Computed values

| formula | space group | system | theory | total spin moment per cell [μB] | maximum local spin moment [μB] |
|---|---|---|---|---|---|
| BiRuF₆ | R-3 | Sn atom occupying a Ru lattice site (SnRu), sublattice concentration 1/4 | DFT (LDA) | 2 | 0.554 |